Simulation summary

1. m-HfO₂, interstitial N atom (Nᵢ), charge +2, C1 symmetry, local vibrational mode: the 2nd highest of 2, an asymmetric O-N-O stretch: r2SCAN (remark: its lab check passed, but had no case like this) harmonic frequency 918 cm^-1, harmonic vibrational frequency with the defect's ¹⁴N replaced by ¹⁵N 900 cm^-1